Within DFT (PBEsol), Ni₂Fe₃ (0001) (R3̄m) (12.3 Å film) (remark: doubtful: it includes the strain energy of another functional's geometry) is found to have a surface energy per unit area of 2.55 J m-2. zinc-blende AlP (110) (F4̄3m) (7.7 Å film) was studied in r²SCAN+D3(BJ) (remark: doubtful: it includes the strain energy of another functional's geometry), where its surface energy per unit area equals 1.17 J m-2. FeMoP (100) (Pnma) (11.8 Å film) was studied in MACE-MPA-0 (machine-learned potential), where its surface energy per unit area equals 2.69 J m-2. Within PET-OMat-S (machine-learned potential), NiCoSi₄ (112̄0) (R3̄m) (3.7 Å film) is found to have a surface energy per unit area of 1.45 J m-2. Within PET-OMAD-S (machine-learned potential), Ti₂CSi (100) (P2₁/m) (14.0 Å film) is found to have a surface energy per unit area of 1.46 J m-2. Zn₂CdSe₃ (010) (Imm2) (18.7 Å film) was studied in MACE-MPA-0 (machine-learned potential), where its surface energy per unit area equals 0.31 J m-2. Within MACE-MPA-0+D3(BJ) (machine-learned potential), InSb (110) (7.0 Å film) is found to have a surface energy per unit area of 0.58 J m-2. Within DFT (PBEsol), the (110) surface of chalcopyrite AgInS2 (I-42d) (8.2 Å film) is found to have a surface energy per unit area of 0.42 J m-2. Within DFT (PBEsol), PdSi (001) (P4/nmm) (10.1 Å film) (remark: doubtful: it includes the strain energy of another functional's geometry) is found to have a surface energy per unit area of 1.22 J m-2. The (10-10) surface of wurtzite AlSb (P63mc) (15.1 Å film) was studied in PBE+D2 (remark: doubtful: it includes the strain energy of another functional's geometry), where its surface energy per unit area equals 0.65 J m-2. The (001) surface of SiS2 (Pa-3) (11.4 Å film) was studied in PW91 (remark: doubtful: it includes the strain energy of another functional's geometry), where its surface energy per unit area equals -1.45 J m-2. The (110) surface of TaMo2 (Fmmm) (3.9 Å film) was studied in EAM (force field), where its surface energy per unit area equals 2.53 J m-2. Fe₂GdGe₂ (100) (I4/mmm) (4.0 Å film) was studied in MACE-MPA-0 (machine-learned potential), where its surface energy per unit area equals 1.37 J m-2. ordered InP₀.₆As₀.₄ (100) (I4̄m2) (6.4 Å film) was studied in TPSS (remark: doubtful: it includes the strain energy of another functional's geometry), where its surface energy per unit area equals 0.56 J m-2. Bi₂AgS₃Br (010) (P2₁/m) (10.0 Å film) was studied in rSCAN (remark: doubtful: it includes the strain energy of another functional's geometry), where its surface energy per unit area equals 0.41 J m-2. ordered In₀.₅Al₀.₅P₀.₅Sb₀.₅ (112̄0) (P3m1) (4.3 Å film) was studied in r²SCAN+D3(BJ) (remark: doubtful: it includes the strain energy of another functional's geometry), where its surface energy per unit area equals 0.45 J m-2. B1 GeC (001) (10.8 Å film) was studied in WC (remark: doubtful: it includes the strain energy of another functional's geometry), where its surface energy per unit area equals 0.87 J m-2. The (0001) surface of K3P (P63/mmc) (4.9 Å film) was studied in DFT-LDA, where its surface energy per unit area equals 0.26 J m-2. The (001) surface of rock-salt CdS (Fm-3m) (5.4 Å film) was studied in vdW-DF2, where its surface energy per unit area equals 0.39 J m-2. AlGa₂P₃ (100) (I4̄m2) (3.9 Å film) was studied in PBEsol+D3(BJ) (remark: doubtful: it includes the strain energy of another functional's geometry), where its surface energy per unit area equals 1.00 J m-2. Within DFT (PBE), the (010) surface of Nb2CN (C2/m) (6.3 Å film) is found to have a surface energy per unit area of 2.54 J m-2. The (001) surface of FeTi2S4 (C2/m) (5.0 Å film) was studied in DFT-LDA (remark: doubtful), where its surface energy per unit area equals 1.84 J m-2. NbTiC₂ (110) (P4/mmm) (4.4 Å film) was studied in DFT (PBEsol), where its surface energy per unit area equals 1.94 J m-2. rutile VO₂ (001) (7.0 Å film) was studied in MACE-MPA-0 (machine-learned potential), where its surface energy per unit area equals 1.36 J m-2. ordered Mg₀.₄Cd₀.₂Zn₀.₄S (112̄0) (R3m) (3.9 Å film) was studied in DFT (PBE) (remark: doubtful: it includes the strain energy of another functional's geometry), where its surface energy per unit area equals 0.32 J m-2. Within RPBE, Ta₂Si (101) (I4/mcm) (9.8 Å film) (remark: doubtful: it includes the strain energy of another functional's geometry) is found to have a surface energy per unit area of 2.43 J m-2. TaSi₂ (001) (I4/mmm) (16.3 Å film) was studied in DFT (PBEsol), where its surface energy per unit area equals 2.13 J m-2. ordered Ge₀.₅Si₀.₅O₂ (100) (Pmn2₁) (8.4 Å film) was studied in DFT (PBEsol), where its surface energy per unit area equals 2.32 J m-2. Experiment gives Zr (α (hcp), P63/mmc) a mean surface energy of 1.9 J/m². alpha-Zr (112̄0) (4.8 Å film) was studied in BLYP (remark: doubtful: it includes the strain energy of another functional's geometry), where its surface energy per unit area equals 1.24 J m-2. VTa₂C₃ (110) (I4/mmm) (4.4 Å film) was studied in DFT (PBEsol), where its surface energy per unit area equals 1.90 J m-2. Al₅Cu₃Rh₂ (010) (Cm) (4.1 Å film) was studied in MACE-MPA-0 (machine-learned potential), where its surface energy per unit area equals 1.36 J m-2. alpha-VSr₂O₄ (001) (I4/mmm) (6.3 Å film) was studied in DFT (r2SCAN) (remark: doubtful: it includes the strain energy of another functional's geometry), where its surface energy per unit area equals 0.73 J m-2.